DFT results

* Ti₃Rh₆In₂Sn [Immm]: DFT-HSE06 cell volume per atom 15.3 A^3/atom
* Mo₂ZnN [P6₃/mmc]: DFT-PBEsol cell volume per atom 12.3 A^3/atom
* SrSnF₆ [R3̄m]: DFT (LDA) cell volume per atom 12.8 A^3/atom
* Ti₄NbN₅ [I4/mmm]: MACE-MPA-0 (machine-learned potential) cell volume per atom 9.8 A^3/atom